First-principles data

BaAgBiSe$_{3}$ (P2$_{1}$/m) / r²SCAN + SOC (remark: The undoped crystal's own electrons and holes change the coefficient by 10 μV/K or more up to 10¹⁸ per cm³ at 600 K and up to 10¹⁹ at 900 K, and the second set's often at heavier doping and lower temperature too. Those values, of which some even have their sign reversed, hang on the gap, and on giving electrons and holes the same relaxation time. r2SCAN usually makes a gap too narrow. HSE06 gives these bands a gap of 1.00 eV) / undoped electrical conductivity over relaxation time at 600 K 0.021 ×10¹⁸ per Ω m s / undoped electrical conductivity over relaxation time at 900 K 0.24 ×10¹⁸ per Ω m s
Nb$_{5}$Ga$_{13}$ (Cmmm) / HSE06 + SOC / intrinsic a-axis conductivity per unit relaxation time (σ$_{a}$/τ) at room temperature 180 ×10¹⁸ per Ω m s / intrinsic a-axis conductivity per unit relaxation time (σ$_{a}$/τ) at T = 600 K 180 ×10¹⁸ per Ω m s / intrinsic a-axis conductivity per unit relaxation time (σ$_{a}$/τ) at T = 900 K 180 ×10¹⁸ per Ω m s
CoAsS (Pca21) / r²SCAN + SOC (remark: The undoped crystal's own electrons and holes change the coefficient by 10 μV/K or more up to 10¹⁸ per cm³ at 900 K, and the second set's often at heavier doping and lower temperature too. Those values hang on the gap, and on giving electrons and holes the same relaxation time. r2SCAN usually makes a gap too narrow. HSE06 gives these bands a gap of 1.73 eV) / intrinsic a-axis conductivity per unit relaxation time (σ$_{a}$/τ) at T = 600 K 0.00055 ×10¹⁸ per Ω m s / intrinsic a-axis conductivity per unit relaxation time (σ$_{a}$/τ) at T = 900 K 0.033 ×10¹⁸ per Ω m s / undoped conductivity σ along lattice vector b divided by scattering time τ at 600 K 0.00056 ×10¹⁸ per Ω m s / undoped conductivity σ along lattice vector b divided by scattering time τ at 900 K 0.033 ×10¹⁸ per Ω m s / intrinsic c-axis conductivity normalised by the relaxation time τ at 600 K 0.00050 ×10¹⁸ per Ω m s / intrinsic c-axis conductivity normalised by the relaxation time τ at 900 K 0.031 ×10¹⁸ per Ω m s
Bi$_{2}$O$_{2}$S (P$\bar{3}$m1) / HSE06 + SOC / undoped electrical conductivity over relaxation time at 900 K 0.00013 ×10¹⁸ per Ω m s
CuS$_{2}$F (C222$_{1}$) / r²SCAN + SOC (remark: The undoped crystal's own electrons and holes change the coefficient by 10 μV/K or more up to 10²¹ per cm³ at 300 K, up to 10²¹ at 600 K and up to 10²¹ at 900 K, and the second set's often at heavier doping and lower temperature too. Those values, of which some even have their sign reversed, hang on the overlap, and on giving electrons and holes the same relaxation time. r2SCAN can close a real gap. HSE06 gives these bands no gap) / intrinsic c-axis conductivity normalised by the relaxation time τ at room temperature 82 ×10¹⁸ per Ω m s / intrinsic c-axis conductivity normalised by the relaxation time τ at 600 K 83 ×10¹⁸ per Ω m s / intrinsic c-axis conductivity normalised by the relaxation time τ at 900 K 84 ×10¹⁸ per Ω m s
HgCdSe$_{2}$ (Pmn2$_{1}$) / HSE06 + SOC / undoped electrical conductivity over relaxation time at room temperature 2e-05 ×10¹⁸ per Ω m s / undoped electrical conductivity over relaxation time at 600 K 0.014 ×10¹⁸ per Ω m s / undoped electrical conductivity over relaxation time at 900 K 0.16 ×10¹⁸ per Ω m s
Ag$_{5}$(PO$_{4}$)F$_{2}$ (Amm2) / r²SCAN + SOC (remark: The undoped crystal's own electrons and holes change the coefficient by 10 μV/K or more up to 10¹⁸ per cm³ at 300 K, up to 10¹⁹ at 600 K and up to 10²⁰ at 900 K, and the second set's often at heavier doping and lower temperature too. Those values, of which some even have their sign reversed, hang on the gap, and on giving electrons and holes the same relaxation time. r2SCAN usually makes a gap too narrow. HSE06 gives these bands a gap of 1.47 eV) / intrinsic c-axis conductivity normalised by the relaxation time τ at room temperature 0.0029 ×10¹⁸ per Ω m s / intrinsic c-axis conductivity normalised by the relaxation time τ at 600 K 0.23 ×10¹⁸ per Ω m s / intrinsic c-axis conductivity normalised by the relaxation time τ at 900 K 1.2 ×10¹⁸ per Ω m s
SrYAuTe$_{3}$ (P2$_{1}$/m) / r²SCAN + SOC (remark: The undoped crystal's own electrons and holes change the coefficient by 10 μV/K or more up to 10¹⁸ per cm³ at 600 K and up to 10¹⁹ at 900 K, and the second set's often at heavier doping and lower temperature too. Those values hang on the gap, and on giving electrons and holes the same relaxation time. r2SCAN usually makes a gap too narrow. HSE06 gives these bands a gap of 0.79 eV) / lowest principal conductivity over scattering time at room temperature without doping 2.9e-05 ×10¹⁸ per Ω m s / lowest principal conductivity over scattering time at 600 K without doping 0.0085 ×10¹⁸ per Ω m s / lowest principal conductivity over scattering time at 900 K without doping 0.068 ×10¹⁸ per Ω m s